Computed values

| Compound | System | Theory | Remark | Result |
|---|---|---|---|---|
| β-Si3N4(0001) with 6.0 Si-H and 6.0 NH per nm² | reaction Si-H* + MoCl5 → Si-MoCl4* + HCl, 1.50 nm² cell | HSE06-D3(BJ)//r2SCAN+rVV10 | not checked against measurements | overall reaction energy, separated reactants to separated products -0.14 eV |
| bare Cu(110) | reaction Ru(tmm)(CO)3 → Ru(tmm)(CO)2* + CO* (Ru(tmm)(CO)3 = tricarbonyl(trimethylenemethane)ruthenium) at a full inhibitor layer of (dimethylamino)trimethylsilane (bound by SiMe3(NMe2) → SiC5H14N* + ½ H2; 1.9 per nm²), 1.08 nm² cell | optB88-vdW//r2SCAN+rVV10 | not checked against measurements | ΔE_rxn (separated reactants → adsorbed products) 0.28 eV |
| product state of O-H* + Ru(EtCp)(NC4H4) → O-Ru(EtCp)* + pyrrole on a-SiO2 at 4.1 OH nm⁻² | reaction Ru(EtCp)* + H2 → RuH(EtCp)* + H* (with that H on an atom that held the fragment), slab cell with a surface area of 1.45 nm² | ωB97M-V//r2SCAN+rVV10 | not checked against measurements; one patch of a glass that a learned potential made; the precursor's own reaction is doubtful; the slab has a lower form | ΔE_rxn (separated reactants → adsorbed products) 0.50 eV |
| pristine TiN(100) | reaction [C4H9S]* + RuCpEt(CO)2 → [C4H9S]Ru(C5H5)Et(CO)* + CO (RuCpEt(CO)2 = dicarbonyl(cyclopentadienyl)(ethyl)ruthenium) at a full inhibitor layer of butanethiol (bound by BuSH → C4H9S* + ½ H2; 5.6 per nm²), less one molecule per cell,, slab cell with a surface area of 1.78 nm² | r2SCAN+rVV10 | not checked against measurements; its electronic state is in doubt; other bonds change too; the reference layer relaxed to a lower form | ΔE_rxn (separated reactants → adsorbed products) 1.83 eV |
| clean, unfunctionalized surface of amorphous HfO2 | reaction RuCp2 → Ru(C5H5)* + C5H5* (RuCp2 = bis(cyclopentadienyl)ruthenium), slab cell with a surface area of 1.19 nm² | rev-vdW-DF2//r2SCAN+rVV10 | not checked against measurements; one patch of a glass that a learned potential made | ΔE_rxn (separated reactants → adsorbed products) -0.47 eV |
| wurtzite CoO(0001) with 5.7 bridging OH per nm² (a model of native cobalt oxide) | reaction [C2H5O]* + Hf(NMe2)4 → NMe2* + [C2H5O]Hf(NMe2)3 (Hf(NMe2)4 = tetrakis(dimethylamido)hafnium) at a full inhibitor layer of ethanol (bound by EtOH + OH* → C2H5O* + H2O; 5.7 per nm²), less one molecule per cell,, slab cell with a surface area of 1.40 nm² | HSE06-D3(BJ)//r2SCAN+rVV10 | not checked against measurements; in the adsorbed product the ligand only bridges to the surface; other bonds change too | ΔE_rxn (separated reactants → adsorbed products) -0.23 eV |
| bare Ru(0001) slab | reaction NiCp2 → Ni(C5H5)* + C5H5* (NiCp2 = bis(cyclopentadienyl)nickel) at a full inhibitor layer of (dimethylamino)trimethylsilane (bound by SiMe3(NMe2) → SiC5H14N* + ½ H2; 1.9 per nm²), slab cell with a surface area of 1.57 nm² | r2SCAN+rVV10 | not checked against measurements; the inhibitors move aside, over an unknown barrier | ΔE_rxn (separated reactants → adsorbed products) -2.23 eV |
| bare W(110) slab | reaction Al(iBu)3 → Al(iBu)2* + iBu* (Al(iBu)3 = triisobutylaluminium) at a full inhibitor layer of aniline (bound by aniline → C6H6N* + ½ H2; 2.7 per nm²), less one molecule per cell,, slab cell with a surface area of 1.48 nm² | rev-vdW-DF2//r2SCAN+rVV10 | not checked against measurements | ΔE_rxn (separated reactants → adsorbed products) -1.49 eV |
| Si0.5Ge0.5(100)-(2×1) slab with one H adsorbed on each atom of the surface dimers | reaction Si-H* + PH2(tBu) → Si-PH(tBu)* + H2 (PH2(tBu) = (tert-butyl)phosphine), slab cell with a surface area of 1.22 nm² | r2SCAN+rVV10 | not checked against measurements; one random arrangement of the alloy; the gaseous product is hardly bound there | ΔE_rxn (separated reactants → adsorbed products) -0.06 eV |
| AlN(0001), with NH2 on three in four of the top Al atoms and NH3 on the rest, carrying the product of N-H* + Ru(EtCp)(dmpd) → N-Ru(EtCp)* + Hdmpd | reaction Ru(EtCp)* + H2 → RuH* + EtCpH, slab cell with a surface area of 1.00 nm² | HSE06-D3(BJ)//r2SCAN+rVV10 | not checked against measurements; the polar slab has an unscreened field; the precursor's own reaction is doubtful | ΔE_rxn (separated reactants → adsorbed products) 0.87 eV |
| fully H-covered 4H-SiC(0001) with one adatom on each top Si site | reaction Si-H* + Hf(MeCp)2Me(OMe) → Si-Me* + HfH(MeCp)2(OMe) (Hf(MeCp)2Me(OMe) = methoxo(methyl)bis(methylcyclopentadienyl)hafnium), slab cell with a surface area of 0.98 nm² | r2SCAN+rVV10 | not checked against measurements; on the hexagonally stacked one of this polytype's two terraces | ΔE_rxn (separated reactants → adsorbed products) -0.96 eV; overall reaction energy, separated reactants to separated products -0.28 eV; by-product desorption energy 0.69 eV |
| a-MoO3 with 4.1 OH/nm² (Mo native oxide model) | reaction RuCp2 → C10H9Ru* + H* (by C-H scission, and then H2O leaves to the gas, taking the surface's OH with it; RuCp2 = bis(cyclopentadienyl)ruthenium), slab cell with a surface area of 1.46 nm² | r2SCAN+rVV10 | not checked against measurements; a structure isn't fully relaxed; one patch of a glass that a learned potential made; the path was followed in a higher electronic state | ΔE_rxn (separated reactants → adsorbed products) -1.22 eV; by-product desorption energy 1.85 eV |
| uncovered cubic TaN(100) in a distorted form | reaction EtOH → OEt* + H* (by O-H scission, on the surface's metal atoms; EtOH = ethanol), slab cell with a surface area of 1.54 nm² | optB88-vdW//r2SCAN+rVV10 | not checked against measurements; a structure isn't fully relaxed; its electronic state is in doubt; the ideal slab's distortion is peculiar to this cell | ΔE_rxn (separated reactants → adsorbed products) -2.38 eV |